We ran PBEsol on MgCdGe2As4 in #82 and found that its formation energy is -0.14 eV/atom.
When MnNiCu2 in #119 is calculated with MACE-MPA-0 (machine-learned potential), the formation energy is -0.02 eV/atom.
When Pd2PtSn in P4/mmm is calculated with rVV10, the formation energy is -0.44 eV/atom.
When GaBiS3 in #11 is calculated with r2SCAN+rVV10+SOC, the formation energy is -0.53 eV/atom.
We ran OFR2 on La5YAu4Zn2 in #107 (remark: doubtful: it includes the strain energy of another functional's geometry) and found that its formation energy is -0.64 eV/atom.
When YCuSnSe3 in #40 is calculated with PBEsol, the formation energy is -0.97 eV/atom.
We ran LDA on Cs2Sn2Br5I in #38 and found that its formation energy is -1.47 eV/atom.
We ran PBEsol on Ba3Sr2CaSi2Cl4 in #5 (remark: doubtful: it relaxed to a cell whose proportions differ from the given one's by over 8%) and found that its formation energy is -1.46 eV/atom.
When YCuIn in #194 is calculated with r2SCAN, the formation energy is -0.46 eV/atom.
When Cd6Si2N in #225 is calculated with PET-OMAD-S (machine-learned potential), the formation energy is 0.41 eV/atom.
We ran r2SCAN on KAcSeTe in #160 and found that its formation energy is -1.93 eV/atom.
When HfRuIrAl in #216 is calculated with PBEsol, the formation energy is -0.92 eV/atom.
We ran r2SCAN on La3CuN in #123 and found that its formation energy is -0.66 eV/atom.
We ran PET-OMAD-S (machine-learned potential) on Al2B3N5 in #44 and found that its formation energy is -1.15 eV/atom.
We ran MACE-MPA-0+D3(BJ) (machine-learned potential) on TiSn2S5Se in P3m1 and found that its formation energy is -0.77 eV/atom.
Experimentally, CuGaSe2 (I-42d) has a formation enthalpy of -316.6 kJ/mol. When CuGaSe2 (copper gallium diselenide) in #121 is calculated with PBEsol, the formation energy is -0.33 eV/atom.